Computed values

vacant O site near the interface of SiO2 on Si3N4, at a depth of 4.0 Å in amorphous SiO2 from interface 1, 2-fold coordinated by Si by TASK (remark: one site in one model; shallow levels aren't counted) -> q for E_VBM ≤ EF ≤ E_CBM in a-Si3N4 0.00 e